Computed values

baddeleyite (ZrO2), Rh_Zr, charge -3 by r²SCAN (remark: such values missed their lab check, which had only other elements) → initial-state Zr 3d core-level shift ΔEB with respect to the perfect crystal for the atom at 2.7 Å from the defect centre -0.71 eV, initial-state Zr 3d core-level shift ΔEB with respect to the perfect crystal for the atom at 3.0 Å from the defect centre -0.59 eV, initial-state Zr 3d core-level shift ΔEB with respect to the perfect crystal for the atom at 3.5 Å from the defect centre -0.49 eV, Zr 3d core-electron binding energy shift ΔCEBE referenced to defect-free bulk (initial-state model, mean of 2 atoms at a distance of 3.6 Å from the defect centre) -0.66 eV, initial-state Zr 3d core-level shift ΔEB with respect to the perfect crystal for the atom at 3.8 Å from the defect centre -0.65 eV, initial-state Zr 3d core-level shift ΔEB with respect to the perfect crystal for the atom at 4.1 Å from the defect centre -0.76 eV